Computed values

With r2SCAN meta-GGA, we obtain for CsCl-type InY a n(Y 4d) per atom summed over filled states of 2.1, an occupied Y 4d band center relative to the Fermi level of -2.06 eV, a n(In 5s) per atom summed over filled states of 1.2, an occupied In 5s band center relative to the Fermi level of -5.98 eV, a n(In 5p) per atom summed over filled states of 2.2 and an occupied In 5p band center relative to the Fermi level of -2.30 eV.

Calculations on triclinic Lu2CoS2O14Te2 (P-1, #2) with r2SCAN+U yield a n(Te 5s) per atom summed over filled states of 1.3, a band center ε_5s − E_VBM of occupied Te states of -8.52 eV, a n(Te 5p) per atom summed over filled states of 1.9, a band center ε_5p − E_VBM of occupied Te states of -4.53 eV, a n(S 3p) per atom summed over filled states of 1.2 and a band center ε_3p − E_VBM of occupied S states of -7.04 eV.

With r2SCAN meta-GGA, we obtain for Pd2GeSb (P21/c) a n(Sb 5s) per atom summed over filled states of 1.7, an occupied Sb 5s band center relative to the Fermi level of -9.67 eV, a n(Sb 5p) per atom summed over filled states of 3.2 and an occupied Sb 5p band center relative to the Fermi level of -3.82 eV.

With r2SCAN meta-GGA, we obtain for monoclinic PaNa5O5 (C2/m, #12) a n(Pa 6d) per atom summed over filled states of 1.8, a band center ε_6d − E_VBM of occupied Pa states of -2.56 eV, a n(Pa 5f) per atom summed over filled states of 1.5, a band center ε_5f − E_VBM of occupied Pa states of -1.27 eV, a n(O 2p) per atom summed over filled states of 5.0 and a band center ε_2p − E_VBM of occupied O states of -1.47 eV.

With r2SCAN+rVV10, we obtain for cubic AlLa3O (Pm-3m, #221) a n(O 2p) per atom summed over filled states of 4.6 and an occupied O 2p band center relative to the Fermi level of -5.51 eV.

With r2SCAN+rVV10, we obtain for C6H8CdClO3P (C2/c) a n(P 3p) per atom summed over filled states of 1.7, a band center ε_3p − E_VBM of occupied P states of -5.71 eV, a n(O 2p) per atom summed over filled states of 5.1, a band center ε_2p − E_VBM of occupied O states of -3.68 eV, a n(Cl 3p) per atom summed over filled states of 5.7 and a band center ε_3p − E_VBM of occupied Cl states of -1.73 eV.

With r2SCAN meta-GGA, we obtain for Y3AlGe3 (Cmcm) a n(Y 4d) per atom summed over filled states of 2.1, an occupied Y 4d band center relative to the Fermi level of -2.06 eV, a n(Al 3p) per atom summed over filled states of 2.1, an occupied Al 3p band center relative to the Fermi level of -3.38 eV, a n(Ge 4s) per atom summed over filled states of 1.3 and an occupied Ge 4s band center relative to the Fermi level of -8.79 eV.

Calculations on trigonal ScSr2S3 (P-3m1, #164) with r2SCAN meta-GGA yield a n(Sc 3d) per atom summed over filled states of 1.8, a n(S 3p) per atom summed over filled states of 5.2 and an occupied S 3p band center relative to the Fermi level of -4.48 eV.

Calculations on orthorhombic Bi2IrBa (Cmcm, #63) with r2SCAN+rVV10 yield a n(Bi 6p) per atom summed over filled states of 3.6 and an occupied Bi 6p band center relative to the Fermi level of -3.05 eV.

Calculations on Sr2PdAg3Zn4 (P-4m2) with r2SCAN meta-GGA yield a n(Pd 4d) per atom summed over filled states of 9.7, an occupied Pd 4d band center relative to the Fermi level of -2.84 eV, a n(Ag 4d) per atom summed over filled states of 9.9, an occupied Ag 4d band center relative to the Fermi level of -5.27 eV, a n(Zn 3d) per atom summed over filled states of 10 and an occupied Zn 3d band center relative to the Fermi level of -7.48 eV.

With r2SCAN meta-GGA, we obtain for orthorhombic RbVO6HP (Pbca, #61) a n(P 3p) per atom summed over filled states of 1.1, a band center ε_3p − E_VBM of occupied P states of -4.85 eV, a n(O 2p) per atom summed over filled states of 4.9 and a band center ε_2p − E_VBM of occupied O states of -2.36 eV.

Calculations on triclinic Cs2Al2O9P2 (P-1, #2) with r2SCAN meta-GGA yield a n(Cs 5p) per atom summed over filled states of 5.9, a band center ε_5p − E_VBM of occupied Cs states of -5.85 eV, a n(Al 3p) per atom summed over filled states of 0.7, a band center ε_3p − E_VBM of occupied Al states of -4.11 eV, a n(P 3p) per atom summed over filled states of 1.1 and a band center ε_3p − E_VBM of occupied P states of -5.01 eV.

With r2SCAN meta-GGA, we obtain for orthorhombic SnPd3Te (Pmc21, #26) a n(Pd 4d) per atom summed over filled states of 9.3, an occupied Pd 4d band center relative to the Fermi level of -3.25 eV, a n(Sn 5s) per atom summed over filled states of 1.4, an occupied Sn 5s band center relative to the Fermi level of -7.97 eV, a n(Sn 5p) per atom summed over filled states of 2.5 and an occupied Sn 5p band center relative to the Fermi level of -4.06 eV.

Calculations on Ta2Nb3In (P4/mmm) with r2SCAN meta-GGA yield a n(In 5p) per atom summed over filled states of 2.3 and an occupied In 5p band center relative to the Fermi level of -2.72 eV.

With r2SCAN meta-GGA, we obtain for monoclinic PtPd8Sb2 (C2/m, #12) a n(Sb 5p) per atom summed over filled states of 3.1 and an occupied Sb 5p band center relative to the Fermi level of -4.72 eV.

With r2SCAN meta-GGA, we obtain for tetragonal AuRuSc2 (P4/mmm, #123) a n(Sc 3d) per atom summed over filled states of 1.8, an occupied Sc 3d band center relative to the Fermi level of -2.36 eV, a n(Ru 4d) per atom summed over filled states of 7.6, an occupied Ru 4d band center relative to the Fermi level of -2.00 eV, a n(Au 5d) per atom summed over filled states of 9.5 and an occupied Au 5d band center relative to the Fermi level of -5.63 eV.

Calculations on triclinic Al2InAg8 (P-1, #2) with r2SCAN meta-GGA yield a n(Ag 4d) per atom summed over filled states of 9.8, an occupied Ag 4d band center relative to the Fermi level of -5.30 eV, a n(In 5s) per atom summed over filled states of 1.4, an occupied In 5s band center relative to the Fermi level of -5.83 eV, a n(In 5p) per atom summed over filled states of 2.5 and an occupied In 5p band center relative to the Fermi level of -3.17 eV.

With r2SCAN meta-GGA, we obtain for orthorhombic In4CuLa (Cmcm, #63) a n(La 5d) per atom summed over filled states of 2.3, an occupied La 5d band center relative to the Fermi level of -2.30 eV, a n(La 4f) per atom summed over filled states of 0.2, an occupied La 4f band center relative to the Fermi level of -1.23 eV, a n(Cu 3d) per atom summed over filled states of 9.7 and an occupied Cu 3d band center relative to the Fermi level of -3.60 eV.

Calculations on Mn2FeReO6 (P21/c) with r2SCAN+U yield a n(Mn 3d) per atom summed over filled states of 5.2, a band center ε_3d − E_VBM of occupied Mn states of -3.59 eV, a n(Fe 3d) per atom summed over filled states of 6.1, a band center ε_3d − E_VBM of occupied Fe states of -4.18 eV, a n(Re 5d) per atom summed over filled states of 4.1 and a band center ε_5d − E_VBM of occupied Re states of -5.94 eV.

Calculations on hexagonal FeNb6As2 (P-62m, #189) with r2SCAN meta-GGA yield a n(Nb 4d) per atom summed over filled states of 4.3, an occupied Nb 4d band center relative to the Fermi level of -2.60 eV, a n(Fe 3d) per atom summed over filled states of 6.8, an occupied Fe 3d band center relative to the Fermi level of -2.44 eV, a n(As 4s) per atom summed over filled states of 1.4 and an occupied As 4s band center relative to the Fermi level of -12.66 eV.

With r2SCAN+rVV10, we obtain for CsAgCmSe3 (Cmcm) a n(Cs 5p) per atom summed over filled states of 6.0, an occupied Cs 5p band center relative to the Fermi level of -7.89 eV, a n(Ag 4d) per atom summed over filled states of 9.7, an occupied Ag 4d band center relative to the Fermi level of -3.80 eV, a Cm 6d orbital occupancy per atom of 2.1 and a Cm 5f orbital occupancy per atom of 7.1.

With r2SCAN meta-GGA, we obtain for YRuSn (P-62m) a n(Sn 5p) per atom summed over filled states of 2.7 and an occupied Sn 5p band center relative to the Fermi level of -2.89 eV.

Calculations on triclinic C15H16INORu (P-1, #2) with r2SCAN+rVV10 yield a n(N 2p) per atom summed over filled states of 3.5, a band center ε_2p − E_VBM of occupied N states of -5.88 eV, a n(H 1s) per atom summed over filled states of 0.7, a band center ε_1s − E_VBM of occupied H states of -6.22 eV, a n(Ru 4d) per atom summed over filled states of 6.9 and a band center ε_4d − E_VBM of occupied Ru states of -2.10 eV.

With r2SCAN meta-GGA, we obtain for tetragonal SnGa3Cu4Y2 (P-4m2, #115) a n(Ga 4p) per atom summed over filled states of 2.6, an occupied Ga 4p band center relative to the Fermi level of -2.79 eV, a n(Sn 5s) per atom summed over filled states of 1.3, an occupied Sn 5s band center relative to the Fermi level of -8.05 eV, a n(Sn 5p) per atom summed over filled states of 3.0 and an occupied Sn 5p band center relative to the Fermi level of -3.64 eV.